DFT results

When a free-standing (001) film of 6 cation layers cut from monoclinic (P21/c) HfO2 (with 4 H2O taken up on each face per 26 Å² cell) is calculated with r²SCAN+rVV10 (remark: this method missed its lab check), the surface energy (mean of both faces, relative to the crystal and free H2O at 0 K) is -1.0 J/m2 and the energy change from the bare film (per H2O taken up, negative if favorable) is -1.265 eV.
We ran r²SCAN on r²SCAN+rVV10 geometries on a free-standing (110) film of 8 cation layers cut from polar orthorhombic (Pca21) ZrO2 (polar axis c, in-plane lattice relaxed, with areas as cut, bare) (remark: not checked against measurements) and found that its surface energy (mean of both faces) is 1.6 J/m2, its energy relative to the bulk monoclinic (P21/c) phase is 523.7 meV per cation, its energy of the crystal that it was cut from relative to the bulk monoclinic (P21/c) phase is 50.0 meV per cation and its magnitude of the difference between its faces' vacuum levels is 0.00 eV.